Simulation summary

crystal & symmetry & method & result \\
\hline
monoclinic Ca$_4$Pd$_2$Ga$_3$ & C2/m & r2SCAN & mean Bader basin volume V$_{Bader}$ of Ca 16.9 Å^3; mean Bader basin volume V$_{Bader}$ of Pd 28.2 Å^3; mean Bader basin volume V$_{Bader}$ of Ga 30.3 Å^3 \\
monoclinic C$_{10}$H$_8$AuCl$_2$N$_3$O$_3$ & C2/c & r²SCAN+rVV10 & mean Bader basin volume V$_{Bader}$ of Au 18.6 Å^3; mean Bader basin volume V$_{Bader}$ of C 9.9 Å^3; mean Bader basin volume V$_{Bader}$ of O 15.7 Å^3; mean Bader basin volume V$_{Bader}$ of N 9.1 Å^3; mean Bader basin volume V$_{Bader}$ of H 5.3 Å^3; mean Bader basin volume V$_{Bader}$ of Cl 30.0 Å^3 \\